Calculated properties

| crystal | space group | system | theory | remark | result |
|---|---|---|---|---|---|
| Ru2Si | Pnma | Ru-Si divacancy | r2SCAN | not checked against measurements; its lowest form is 2 × Ru vacancy plus Ru on Si's site; a lower path may exist; uses lower magnetic states in which it wasn't relaxed | migration volume ΔV<sub>m</sub> (∥ a) 0.4 Å³; effective attempt frequency ν* from the Vineyard formula, a direction 450 THz; magnitude of the unstable-mode frequency at the saddle point along the a direction 3.9 THz |
| diamond cubic Si | Fd-3m | interstitial Tc, charge -1, spin 1, about Td symmetry, nucleus: Si with 4 Si at 2.35 to 2.36 Å, 4.49 Å from the atom with the most spin, mean of 12 alike | HSE06 | sensitive to the k-mesh; the isotropic part lacks core polarization | Fermi-contact hyperfine coupling a for silicon-29 -11.7 MHz; anisotropic ²⁹Si hyperfine constant b (A∥ = a + 2b) -0.37 MHz |
| second intermediate in the aqueous cleavage of the Zr-O bond of Zr(OH)3-OZr(OH)3 (a cluster model of ZrO2) by HO2⁻ (keeping its O-O bond) | - | 3 further explicit waters, etchant at 1 mol/L, a path on which the metal first binds the new group; at this point: with the bond whole and a new group other than water on the metal | ωB97M-V/SMD//B3LYP-D4 | - | bond order (Wiberg) of the Zr–O linkage to the departing fragment 0.71; intrinsic atomic orbital partial charge on the central zirconium atom 1.69 e; intrinsic atomic orbital (IAO) charge of the departing oxygen -0.88 e |
| reactant complex of the gas-phase abstraction Ni(acac)2 + OH → Ni(CH3C(O)CHC(CH2)O)(acac) + H2O | - | quartet; acac: acetylacetonate | ωB97X-D3(BJ) | - | Ni···O separation in the additional bonding contact between the reactants 1.78 angstrom; Mayer bond order for the additional inter-reactant Ni-O bond 1.10; Hirshfeld partial charge summed over the first reactant's atoms 0.17 e; fragment spin population of reactant 1 2.56 |
| isolated W adatom on W(110) with 0.25 ML of Ge substituted into the surface layer | - | - | r2SCAN+rVV10 | the added element's arrangement is assumed | energy change when the adatom swaps with a surface atom -2.653 eV |
| amorphous Al<sub>2</sub>O<sub>3</sub> with 7.2 OH/nm² | - | reaction [C5H7O2]* + Mo(NMe2)4 → NMe2* + [C5H7O2]Mo(NMe2)3* (Mo(NMe2)4 = tetrakis(dimethylamido)molybdenum) at a full inhibitor layer of acetylacetone (enol) (bound by Hacac + OH* → C5H7O2* + H2O; 3.6 per nm²), less one molecule per cell,, 1.11 nm² cell | HSE06-D3(BJ)//r2SCAN+rVV10 | not checked against measurements; one patch of a glass that a learned potential made; the slab has a lower form | E(adsorbed products) − E(separated reactants) 1.08 eV |
| Ru(0001)-(2×2) with 0.25 ML of O in hcp sites | - | surface Ru atom (bonded to O and 9 Ru, and to Br of the adsorbate; 1.1 Å below the adsorbate-free surface's top heavy atom; one of 3 alike) beside reacted SiBr4 (split into Br2Si (on O and Ru) and 2 × Br (on Ru)), coverage 0.99 per nm² | r2SCAN+rVV10 | other products may be lower | d_Ru-O 2.03 angstrom; d<sub>min</sub>(Ru–Ru) 2.61 angstrom; longest Ru–Ru bond 2.84 angstrom; Ru–Br bond length to the adsorbate 2.61 angstrom |
| HfO<sub>2</sub>(-111) (monoclinic, hydroxylated, 2.3 terminal OH nm⁻² + 2.3 bridging OH nm⁻²) | - | surface O atom (bonded to 2 Hf, and to C of the adsorbate; 0.6 Å below the adsorbate-free surface's top heavy atom) beside intact adsorbed hexafluorobutadiene, coverage 0.76 per nm² | r2SCAN ΔSCF on r2SCAN+rVV10 geometries | its lab check passed, but had no case like this; a bond of the surface opens | BE(O 1s) relative to E<sub>vac</sub> of the surface prior to adsorption (single-line experimental calibration) 536.94 eV; E<sub>B</sub>(O 1s) − E<sub>B</sub>(substrate O 1s) 1.74 eV; O 1s CLS in the initial-state approximation, relative to the substrate peak 0.81 eV; O 1s final-state shift vs. the substrate line 0.93 eV |
| lithium- and hafnium-codoped wurtzite GaN, with 12.5% and 25% of cation sites occupied, respectively | - | stress-free, one quasi-random Ga30Hf12Li6N48 cell | HSE06 | not checked against measurements | cell parameter a 3.326 angstrom; unit-cell edge c 5.128 angstrom |
| wurtzite-type AlN with B substituting 25% of the cations in c-axis-oriented columns | - | stress-free, Al36B12N48 cell | r2SCAN+rVV10 | this method missed its lab check | high-frequency dielectric constant perpendicular to the c axis 4.39; optical dielectric constant along the c-axis 4.55 |
| gaseous SiCl3(NCO)⁺ | - | doublet, cation of: trichloro(isocyanato)silane | ωB97X-D3(BJ) | - | zero-point vibrational energy (ZPVE) 0.510 eV; lowest harmonic vibrational wavenumber 47 cm⁻¹; largest harmonic wavenumber 2214 cm⁻¹ |
| missing O atom with N added, near the boundary of amorphous SiO<sub>2</sub> on amorphous InGaZnO<sub>4</sub> | - | 2.2 Å into the amorphous InGaZnO4 from interface 1 | HISS | one site in one model; a metastable level in HSE06; a nearby site is lower; a lower state of another sort isn't counted; includes a wider rearrangement of the stack; an unsure charge correction; the same calculation in HSE06 missed its lab check | ε(+4/+3) − E<sub>VBM</sub>, a-InGaZnO<sub>4</sub> 2.45 eV |